r2SCAN meta-GGA run on InP (indium phosphide), pair made of a magnesium substitutional on indium and a phosphorus-on-indium antisite defect, most stable configuration of each charge state finished: lowest principal elastic dipole moment at charge 0 (positive sign: defect expands the lattice) = -9.0 eV, intermediate eigenvalue of the elastic dipole tensor in charge state 0 (positive for lattice expansion) = -7.9 eV, largest eigenvalue of the defect force-dipole tensor at charge 0 (positive when the defect expands the lattice) = -1.0 eV